Q: What does r2SCAN+rVV10 give for Sc2Te3 (space group Immm)?
A: The net magnetization is 0.00 μB per atom.

Task: estimate the DFT (r2SCAN) result for rhombohedral LaGe3 (space group #166).
Answer: mass per unit volume 6.75 g/cm^3, E_hull (compound itself excluded from the hull) 101 meV atom⁻¹, E_coh 4.36 eV atom⁻¹ and density of states at the Fermi energy 0.43 per eV per atom

Task: estimate the DFT (r2SCAN) result for cubic Cs2PdF6 (space group #225).
Answer: formation enthalpy -2.36 eV atom⁻¹

Q: What does hybrid DFT (HSE06) give for MgZn2O3 (space group P-3m1)?
A: The formation enthalpy is -1.88 eV atom⁻¹.

Task: estimate the DFT (r2SCAN) result for orthorhombic AgAl2 (space group #63).
Answer: volume 16.6 Å³ per atom

Q: What does hybrid DFT (HSE06) give for rhombohedral Bi3InS6 (space group #160)?
A: The calculated bandgap energy is 1.46 eV.

Q: What does DFT (r2SCAN) give for Na2AgAuF4 (space group P2/m)?
A: The mass per unit volume is 5.94 g/cm^3, the E_hull (compound itself excluded from the hull) is 23 meV atom⁻¹ and the E_coh is 3.47 eV atom⁻¹.

Q: What does DFT (r2SCAN) give for trigonal Ca4Cu2P3I (space group #164)?
A: The mass per unit volume is 3.74 g/cm^3, the E_hull (compound itself excluded from the hull) is 83 meV atom⁻¹ and the E_coh is 3.93 eV atom⁻¹.

Q: What does DFT (r2SCAN) give for hexagonal SrBe3O4 (space group #190)?
A: The electron band mass is 0.52 m_0.

Q: What does DFT (PBEsol) give for tetragonal CuGe2P2 (space group #141) (compare: mixture)?
A: The PBEsol band gap is 0.00 eV.

Q: What does PBEsol, from the optical spectrum give for tetragonal ordered PtIn1.5Al0.5 (space group #122) (wavelength: 633, thickness: 10)?
A: The free-carrier plasma frequency ωp is 7.09 eV.

Task: estimate the r2SCAN+rVV10 result for triclinic PdSeIBr (space group #2).
Answer: net magnetization 0.00 μB per atom

Task: estimate the DFT (PBEsol) result for WCrP2 (space group P63/mmc).
Answer: volume 13.2 Å³ per atom

Task: estimate the r2SCAN+rVV10, averaged at 300 K result for tetragonal ThNCl (space group #129).
Answer: direction-averaged hole mass 1.19 m_0

Task: estimate the r2SCAN+rVV10 result for orthorhombic CaInBr3 (space group #63).
Answer: electron band mass 0.52 m_0

Q: What does r2SCAN+rVV10 give for hexagonal PdIn (space group #191)?
A: The volume is 20.0 Å³ per atom.

Task: estimate the r2SCAN, for one domain at 0 K result for sodalite (Na4Al3Si3O12Cl).
Answer: unsigned longitudinal piezoelectric modulus d in the c direction 0.0 pC/N

Task: estimate the Boltzmann equation in r2SCAN result for tetragonal MgAgSb (space group #120) (temperature: 300).
Answer: mode-averaged phonon linewidth normalized by frequency at room temperature with the r2SCAN meta-GGA 8.1 %

Q: What does DFT (r2SCAN) give for Ta2WFe (space group Fm-3m) (remark: the magnetic order is undecided)?
A: The net magnetization is 0.00 μB per atom.

Q: What does HSE06 with spin-orbit coupling give for antiperovskite Y3InC?
A: The HSE06 separation of the Weyl nodes closest to the Fermi level is 0.00 Å⁻¹ and the base-10 logarithm of the electron carrier concentration per cubic centimeter at room temperature, calculated with the HSE06 hybrid functional is 19.8.

Q: What does DFT (r2SCAN) give for Cs2PoSeS (space group C2/m)?
A: The total (electronic + ionic) dielectric constant is 78.2.

Q: What does DFT (r2SCAN) give for tetragonal Li3Zn4TaSe8 (space group #81)?
A: The volume is 23.8 Å³ per atom.

Q: What does DFT (r2SCAN) give for AgBiO2 (space group P21/m)?
A: The electronic contribution to the dielectric constant from r2SCAN is 5.72.

Task: estimate the anisotropic Eliashberg theory in r2SCAN result for orthorhombic YAlGe (space group #63).
Answer: Tc within anisotropic Migdal-Eliashberg theory at the r2SCAN level 0.0 K

Q: What does r2SCAN+rVV10 give for monoclinic LiGaCl4 (space group #14)?
A: The formation enthalpy is -1.66 eV atom⁻¹.

Q: What does r2SCAN+rVV10 give for chalcopyrite AgAlSe2 (space group #122)?
A: The mean refractive index change per unit pressure is 3.48 10⁻³ per GPa, the highest photoelastic stress coefficient is 43.91 per TPa, the highest AO figure of merit for longitudinal acoustic waves is 5.41 10⁻¹⁵ s³/kg and the maximum Brillouin figure of merit n⁷p²/(ρv) is 253 10⁻⁹ m² s/kg.

Task: estimate the hybrid DFT (HSE06) result for KSH (space group R3m).
Answer: calculated bandgap energy 4.50 eV

Q: What does r2SCAN, of the electrons alone, at long wavelengths give for LiClO4 (space group Pna21)?
A: The refraction index is 1.512 and the double refraction is 0.003.

Q: What does hybrid DFT (HSE06) give for tetragonal Cs2HgF4 (space group #139)?
A: The calculated smallest valence-to-conduction band separation at the same k-point is 5.26 eV.

Task: estimate the DFT (r2SCAN) result for orthorhombic Na2HgF4 (space group #62).
Answer: calculated bandgap energy 2.26 eV

Q: What does r2SCAN+rVV10 give for ZnB2Se4 (space group I-4)?
A: The net magnetization is 0.00 μB per atom.

Q: What does DFT (r2SCAN) give for orthorhombic GeTe (space group #31)?
A: The calculated Kane parameter Ep for the transition across the lowest direct bandgap is 6.10 eV and the calculated offset of the absorption edge above Eg is 0.19 eV.